{"compound": "Sc₂Ti₅Ni₂₁", "space_group": "P-3m1", "method": "PBE", "unit-cell edge length a [Å]": 5.133, "unit-cell edge length c [Å]": 14.64}
{"compound": "CoMnCTe", "space_group": "Pmn2₁", "method": "PBEsol", "unit-cell edge length a [Å]": 2.946, "b [Å]": 6.798, "unit-cell edge length c [Å]": 5.428, "mass density [g/cm³]": 7.744, "mean distance to the closest neighbouring atom [Å]": 2.072}